Simulation summary

- strontium fluoroapatite (Sr<sub>5</sub>(PO<sub>4</sub>)<sub>3</sub>F) in P6<sub>3</sub>/m, (0001) surface plane, outermost layer half a plane of Sr, subsurface 3 O, from the bulk band edges: DFT (r2SCAN) IP 5.7 eV
- Be<sub>2</sub>SeS in I-42d, (103) surface plane, outermost layer half a plane of Be, subsurface Se, from the bulk band edges: DFT (r2SCAN) IP 6.5 eV
- BaSc<sub>2</sub>Te<sub>4</sub> in Pnma, Mg dopant on a Sc site, crystallographic site 4c, frac. coords. [0.06, 0.25, 0.39]: hybrid DFT (HSE06) transition level ε(0/-1) measured from the VBM 0.02 eV, transition level ε(0/-1) measured down from the CBM 1.02 eV
- cesium hexafluorobromate(V) (CsBrF<sub>6</sub>) in R-3, (11-20) surface plane, outermost layer F, subsurface F and F: DFT (r2SCAN) displacement of surface fluorine atoms away from the middle of the slab -0.01 Å
- Ta2NiSe7 in C2/m, neutral Ni vacancy, Ni-rich: r2SCAN+rVV10 E<sub>f</sub> 1.9 eV
- stannite CZGeSe, Sb dopant on a Ge site: r2SCAN with HSE06 band edges number of unpaired spins in charge state +1 0.00, number of unpaired spins in charge state 0 1
- KIrF6 in R-3, (01-12) surface, ending in F over F, from the bulk band edges: DFT (r2SCAN) electron affinity 6.8 eV
- Mg<sub>3</sub>ZnTe<sub>4</sub> in P-43m, vacant Te site: hybrid DFT (HSE06) transition level ε(+2/0) measured from the VBM 1.50 eV, transition level ε(+2/0) measured down from the CBM 1.32 eV, transition level ε(0/-1) measured from the VBM 2.56 eV, transition level ε(0/-1) measured down from the CBM 0.26 eV, transition level ε(-1/-2) measured from the VBM 2.61 eV, transition level ε(-1/-2) measured down from the CBM 0.21 eV
- ZB gallium monoarsenide, Na dopant on a Ga site, in the growth environment that most promotes this defect: r2SCAN with HSE06 band edges (remark: further charges may be stable) defect formation energy at mid-gap 2.19 eV
- monoclinic zirconium(IV) oxide in P2<sub>1</sub>/c, complex of a Ga dopant on a Zr site and an Y dopant on a Zr site: hybrid DFT (HSE06) (remark: the host may rearrange around Ga_Zr–Y_Zr(0)) metastable transition level ε(0/-1) measured from the VBM 1.76 eV, metastable transition level ε(0/-1) measured down from the CBM 3.45 eV
- Cd<sub>3</sub>SeS<sub>2</sub> in Fdd2, Co dopant on a Cd site, 16b site (0.01, 0.08, 0.5), under growth conditions most favorable to the defect: r2SCAN+rVV10 with HSE06 band edges (remark: further charges may be stable) defect formation energy at mid-gap 0.24 eV
- YAgSe2 in P212121, Ag on Y's site: r2SCAN with HSE06 band edges (remark: further charges may be stable) transition level ε(-1/-2) measured from the VBM 0.20 eV, transition level ε(-1/-2) measured down from the CBM 1.85 eV